Within PET-OMat-S (machine-learned potential), palladium on the iridium site (Pd_Ir) in trigonal Mg₃Y₃Ir₂Al [P31m] (substituted fraction x = 1/6) is found to have a substitution energy E_sub of -0.2 eV.
Within PET-OMat-S (machine-learned potential), monoclinic CoCu₃Ni [Cm] is found to have a formation energy of 0.1 eV atom⁻¹.
A neutral copper-on-platinum antisite defect (Cu_Pt) (site 1 of 4) in monoclinic Y₃Pt₈Cu [Cm] (36-site supercell, all Δμ = 0 relative to the elemental phases) was studied in PBEsol, where its formation energy equals 0.5 eV.
Within PBEsol+DMFT, the (0001) face of hexagonal NiSe [P6₃/m] (t_film = 3.7 Å) is found to have a max. long-lived d moment (PM state) of 0.134 μ_B and a maximum equal-time d-shell moment of 1.070 μ_B.